First-principles data

Po₄O₁₆SeTe₃ (space group No. 1)
functional: r2SCAN+rVV10
net magnetization: 0.0 μB per atom

Th₃Sc₈Cs₃S₁₆ (space group No. 166)
functional: GGA-PBEsol
net magnetization: 0.0 μB per atom

Mg2CrV6O12 (space group Cc)
functional: HSE06 hybrid DFT
net magnetization: 0.0 μB per atom

Bi₄Sn₂Pt₃Rh₃ (space group No. 164)
functional: r2SCAN+rVV10
net magnetization: 0.0 μB per atom

GaSiCN (space group No. 26)
functional: r2SCAN meta-GGA
net magnetization: 0.0 μB per atom

Ba₃Si₄Te (space group No. 62)
functional: r2SCAN meta-GGA
net magnetization: 0.0 μB per atom

MgHfN2 (space group R-3m)
functional: r2SCAN meta-GGA
net magnetization: 0.0 μB per atom

TaVO4 (space group I41md)
functional: r2SCAN meta-GGA
net magnetization: 0.3 μB per atom

Cd₂Ca₂As₂Se (space group No. 166)
functional: r2SCAN+rVV10
net magnetization: 0.0 μB per atom

K₂NiC₄N₄ (space group No. 14)
functional: r2SCANh
net magnetization: 0.0 μB per atom

MgNi2(BO3)2 (space group Pnnm)
functional: r2SCAN+U
net magnetization: 0.0 μB per atom

Ti3Nb2Au3C4 (space group P63/mmc)
functional: GGA-PBEsol
net magnetization: 0.0 μB per atom